Calculated properties

Crystal  Symmetry  System  Functional  Remark  Result
InCdSbTe  R3m, #160  -  SCAN0  -  theoretical E$_{gap}$ 1.57 eV
ordered Cd$_{0.75}$Hg$_{0.25}$Se  R3m, #160  -  r2SCAN  -  min. optical phonon freq. at Γ (imag. as negative) 20.64 cm-1
PtNi$_{3}$La$_{4}$Si$_{4}$  C2, #5  -  r2SCAN  -  mean density of states in a window of roughly ±0.4 eV centred on E$_{F}$ 0.695 states/eV per atom; maximum phonon frequency at Γ (simulation cell) 311.6 cm-1; ΔE$_{mix}$ vs. I41md LaNiSi and I41md LaPtSi 0.776 meV/atom
Rb2GaF5  P4/mmm  -  HISS  without LO-TO splitting  highest optical phonon frequency at Γ 532 cm-1
Hf2CuIn  P4/mmm  -  PET-OMat-S (machine-learned potential)  -  bulk elastic modulus 109 GPa
PdAu$_{6}$  P4/mmm, #123  -  EAM (force field)  -  elastic stiffness constant C$_{44}$ 42.98 GPa; isotropic Poisson ratio (VRH) 0.412; polycrystalline longitudinal elastic wave velocity v$_{l}$ 3.363 km/s; transverse wave speed c$_{T}$ in a polycrystalline solid 1.299 km/s; θ$_{D}$ from the mean sound velocity 167.8 K
ordered Sr$_{0.5}$Ca$_{0.5}$Bi$_{2}$O$_{4}$  Cm, #8  -  LDA  -  average electron effective mass 0.46 m_0
ordered InAs$_{0.8}$Sb$_{0.2}$  I$\bar{4}$, #82  [001], [110] shear strain component = +1.2%  r2SCAN  -  energy difference ΔE with respect to the unstrained lattice 0.462 meV/atom; shear stress component 0.416 GPa
Au$_{2}$MgSrSi$_{2}$  P$\bar{3}$m1, #164  -  SevenNet-0 (machine-learned potential)  -  ΔH$_{f}$ -0.50 eV per atom
Pb4SiGe3  R3m  -  HSE06  -  theoretical E$_{gap}$ 0.00 eV
NiSrBa$_{2}$O$_{4}$  C2/c, #15  -  r²SCAN+rVV10  -  volume per atom 17.2 Å³/atom
AgPtCd$_{2}$  Pmmm, #47  -  r2SCAN  -  transverse wave speed c$_{T}$ in a polycrystalline solid 1.594 km/s; θ$_{D}$ from the mean sound velocity 205.0 K
RhAg  P-3m1  -  PBEsol  -  resistivity ρ at 300 K 11.1 micro-ohm cm
Ca6SeTeS4  C2  -  r2SCAN  -  ΔH$_{f}$ -2.32 eV per atom
rock-salt indium monoselenide  Fm$\bar{3}$m, #225  +2% [001] uniaxial strain  r2SCAN  -  mean density of states in a window of roughly ±0.2 eV centred on E$_{F}$ 0.442 states/eV per atom; Fermi-surface average of v$_{F}$ 8.959 10⁵ m/s; energy difference ΔE with respect to the unstrained lattice 0.363 meV/atom; axial stress under uniaxial loading (tensile positive) 0.348 GPa
In$_{3}$Ba$_{2}$Ge  R$\bar{3}$m, #166  -  PBEsol  -  D$_{calc}$ 6.803 g/cm3; mean nearest-neighbor separation 3.248 Å; lattice parameter a 6.117 Å; c 15.63 Å; ⟨d⟩ from the In site to its 6 NNs 3.088 Å
Mn$_{2}$LaO$_{6}$  P$\bar{3}$1m, #162  -  PBEsol  -  elastic stiffness constant C$_{13}$ 104.5 GPa; elastic stiffness constant C$_{33}$ 196.2 GPa; elastic stiffness constant C$_{44}$ 46.77 GPa; largest atomic spin magnetic moment 2.056 μ_B; isotropic Poisson ratio (VRH) 0.355; polycrystalline longitudinal elastic wave velocity v$_{l}$ 6.449 km/s
Pt$_{2}$ScYMg  I$\bar{4}$m2, #119  -  PBEsol  -  mean density of states in a window of roughly ±0.2 eV centred on E$_{F}$ 0.695 states/eV per atom
LaBa$_{2}$O$_{3}$F  P4/nmm, #129  -  PBEsol  -  volume per atom 20.1 Å³/atom
SbNS  P2$_{1}$/c, #14  -  rVV10  -  lattice parameter a 9.011 Å; lattice parameter b 5.119 Å; c 8.667 Å; D$_{calc}$ 2.991 g/cm3; mean nearest-neighbor separation 2.018 Å; β angle of the conventional unit cell 111.2 deg
body-centered cubic molybdenum  -  +3% [001] uniaxial strain  PBEsol  -  resistivity–mean free path product in the basal plane 6.015 10⁻¹⁶ Ω m²; c-axis resistivity scaling figure of merit (ρ$_{0λ}$) 5.998 10⁻¹⁶ Ω m²; energy difference ΔE with respect to the unstrained lattice 17.75 meV/atom; axial stress under uniaxial loading (tensile positive) 11.47 GPa
GaCo$_{2}$Y$_{3}$  P4/mmm, #123  -0.75% (001) biaxial strain  HSE06  without LO-TO splitting  highest optical phonon frequency at Γ 185 cm-1
B$_{4}$PAs$_{2}$Sb  R3m, #160  +1% (11$\bar{2}$0) biaxial strain  GFN1-xTB (tight binding)  -  energy difference ΔE with respect to the unstrained lattice 2.988 meV/atom; average in-plane stress (tensile positive) 3.447 GPa
Zr$_{2}$CB  P4mm, #99  -  vdW-DF2  -  volume per atom 14.6 Å³/atom